Calculated properties

a-InGaZnO4 (low density, 4.75 g/cc), hydroxyl's O at interstitial H (charge +1) | r2SCAN with half a core hole (remark: such values missed their lab check; a learned potential made the glass; some sites include a lasting rearrangement of the glass) | onset of the O K-edge absorption (where the cross-section reaches 0.25 Mb, with 1 eV broadening, calibrated to ZnO's measured peak, mean over 16 sites): 533.45 eV | onset of the O K-edge absorption (where the cross-section reaches 0.25 Mb, with 1 eV broadening, calibrated to ZnO's measured peak, lowest of 16 sites): 532.46 eV | onset of the O K-edge absorption (where the cross-section reaches 0.25 Mb, with 1 eV broadening, calibrated to ZnO's measured peak, highest of 16 sites): 534.31 eV | scatter (1σ) of the onset of the O K-edge absorption (over 16 sites): 0.49 eV | onset of the O K-edge absorption (where the cross-section reaches 0.25 Mb, with 1 eV broadening, calibrated to ZnO's measured peak, mean over the 3 sites where it's bonded to 2 In): 532.89 eV | onset of the O K-edge absorption (where the cross-section reaches 0.25 Mb, with 1 eV broadening, calibrated to ZnO's measured peak, mean over the 3 sites where it's bonded to 2 In and 1 Zn): 533.25 eV